Calculated properties

- C (Fd-3m), S on C's site next to S on C's site, charge +1, spin 1/2, about C2h symmetry, nucleus: S with 3 C at 1.67 to 1.73 Å and 1 S at 1.70 Å, part of the defect and with the most spin, mean of 2 alike: PBEsol on HSE06 geometries (remark: the isotropic part lacks core polarization) isotropic component of the sulfur-33 hyperfine interaction -1.02 MHz, b(³³S) [A∥ = a + 2b] 7.78 MHz